Relaxed structures from a DFT study of gaseous SbH2(OSiMe3); name: dihydrido(trimethylsiloxo)antimony

They can include metastable forms and fragments. An ion may have rearranged or come apart. Learned potentials proposed many of the starting structures.

The neutral form of SbH2(OSiMe3) (3 C, 11 H, 1 O, 1 Sb and 1 Si atoms, singlet), relaxed in ωB97X-D3(BJ):
17
pbc="F F F"
Sb 2.936 0.004 0.953
H 2.624 -1.496 0.18
H 2.232 -0.581 2.401
C -1.281 1.764 -0.303
Si -0.12 0.316 -0.123
C -0.738 -0.853 1.199
C 0.027 -0.602 -1.746
O 1.355 0.932 0.299
H -0.911 2.469 -1.063
H -2.286 1.429 -0.607
H -1.377 2.31 0.649
H -1.75 -1.211 0.95
H -0.787 -0.355 2.181
H -0.087 -1.737 1.3
H 0.728 -1.448 -1.669
H -0.951 -1.007 -2.055
H 0.385 0.066 -2.545

The cation of SbH2(OSiMe3) (3 C, 11 H, 1 O, 1 Sb and 1 Si atoms, charge +1, doublet), relaxed in ωB97X-D3(BJ):
17
pbc="F F F"
Sb 2.659 1.041 1.06
H 3.021 -1.212 2.055
H 2.402 -0.996 2.466
C -0.973 1.808 -0.132
Si -0.221 0.131 -0.379
C -0.666 -1.054 0.978
C -0.439 -0.553 -2.077
O 1.496 0.37 -0.208
H -0.62 2.526 -0.889
H -2.069 1.745 -0.226
H -0.759 2.215 0.87
H -1.743 -1.288 0.93
H -0.478 -0.629 1.979
H -0.122 -2.007 0.885
H 0.096 -1.507 -2.199
H -1.508 -0.738 -2.272
H -0.075 0.15 -2.842

The anion of SbH2(OSiMe3) (3 C, 11 H, 1 O, 1 Sb and 1 Si atoms, charge -1, doublet), relaxed in ωB97X-D3(BJ):
17
pbc="F F F"
Sb 2.377 -0.414 2.287
H 1.994 -1.696 1.219
H 1.954 -1.563 3.603
C -0.77 1.891 -1.056
Si 0.042 0.416 -0.183
C -1.313 -0.367 0.883
C 0.42 -0.844 -1.548
O 1.334 0.864 0.643
H -0.055 2.371 -1.745
H -1.659 1.588 -1.638
H -1.083 2.649 -0.318
H -2.202 -0.637 0.285
H -1.629 0.332 1.676
H -0.935 -1.278 1.376
H 0.855 -1.758 -1.112
H -0.486 -1.125 -2.113
H 1.156 -0.429 -2.259

The neutral form of SbH(OSiMe3) (3 C, 10 H, 1 O, 1 Sb and 1 Si atoms, doublet), relaxed in ωB97X-D3(BJ):
16
pbc="F F F"
Sb -1.267 -1.742 2.47
H -1.571 -0.058 2.647
C 1.042 -0.843 -1.585
Si 0.086 -0.25 -0.099
C -1.483 0.613 -0.633
C 1.132 0.912 0.927
O -0.294 -1.592 0.794
H 0.439 -1.543 -2.185
H 1.961 -1.367 -1.277
H 1.331 0.001 -2.232
H -1.252 1.494 -1.254
H -2.12 -0.062 -1.227
H -2.068 0.959 0.234
H 1.421 1.799 0.339
H 2.056 0.415 1.265
H 0.589 1.264 1.818

The cation of SbH(OSiMe3) (3 C, 10 H, 1 O, 1 Sb and 1 Si atoms, charge +1, singlet), relaxed in ωB97X-D3(BJ):
16
pbc="F F F"
Sb -0.931 -2.047 2.408
H -0.009 -0.826 3.182
C 1.017 -0.9 -1.442
Si -0.077 -0.067 -0.208
C -1.533 0.803 -0.942
C 0.857 0.975 1.011
O -0.783 -1.389 0.691
H 0.443 -1.584 -2.086
H 1.825 -1.47 -0.958
H 1.485 -0.142 -2.09
H -1.184 1.641 -1.567
H -2.12 0.129 -1.584
H -2.197 1.22 -0.169
H 1.323 1.813 0.465
H 1.675 0.426 1.505
H 0.209 1.42 1.782

The anion of SbH(OSiMe3) (3 C, 10 H, 1 O, 1 Sb and 1 Si atoms, charge -1, singlet), relaxed in ωB97X-D3(BJ):
16
pbc="F F F"
Sb 1.319 -2.601 1.498
H 1.469 -3.309 -0.071
C 0.666 -0.234 -1.491
Si -0.198 -0.071 0.173
C -1.941 0.578 -0.16
C 0.706 1.254 1.16
O -0.328 -1.473 0.962
H 0.145 -0.97 -2.126
H 1.698 -0.589 -1.343
H 0.694 0.732 -2.027
H -1.918 1.545 -0.694
H -2.51 -0.141 -0.773
H -2.487 0.719 0.787
H 0.76 2.206 0.603
H 1.73 0.915 1.383
H 0.193 1.44 2.118
